Computed values

Calculations on a substrate-free HfO₂ film 4 cation layers thick, cut parallel to the (100) plane of the antipolar Pbca crystal (indexed on a 10.0 × 5.2 × 5.0 Å cell, bare) with r²SCAN on r²SCAN+rVV10 geometries (remark: not checked against measurements; it may have no barrier to the lower form; only metastable) yield an E_surf (mean of both faces) of 2.11 J m⁻², a relative energy ΔE referenced to monoclinic P21/c bulk of 908.7 meV per cation and an unsigned vacuum potential jump ΔV_vac between opposite faces of 0.00 eV.
Calculations on a substrate-free ZrO₂ film 3 cation layers thick, cut parallel to the (100) plane of the antipolar Pbca crystal (indexed on a 10.1 × 5.3 × 5.1 Å cell, bare) with r²SCAN on r²SCAN+rVV10 geometries (remark: not checked against measurements; it may have no barrier to the lower form; only metastable) yield an E_surf (mean of both faces) of 2.16 J m⁻², a relative energy ΔE referenced to monoclinic P21/c bulk of 1242.6 meV per cation and an unsigned vacuum potential jump ΔV_vac between opposite faces of 0.34 eV.
Calculations on a slab model of the orthorhombic Pca21 Hf₀.₅Zr₀.₅O₂ (010) surface (free-standing, 6 cation layers) (polar axis c, Hf and Zr in alternate planes, with 1 HCl taken up on each face per 27 Å² cell) with one-shot HSE06 on r²SCAN+rVV10 orbitals and geometries (remark: not checked against measurements) yield an E_surf (mean of both faces, relative to the crystal and free HCl at 0 K) of 0.70 J m⁻², an E_rel w.r.t. monoclinic P21/c bulk and HCl(g) at 0 K of 258.4 meV per cation, an E_rel of the parent crystal (reference: bulk monoclinic P21/c) of 66.1 meV per cation and a binding energy per adsorbed HCl relative to the pristine film (negative for favorable binding) of -1.885 eV.
With r²SCAN+rVV10//rev-vdW-DF2, we obtain for a (111) slab of cubic Al₃Sc (Pm3̄m) (remark: not checked against measurements) an E_surf of 1.51 J m⁻².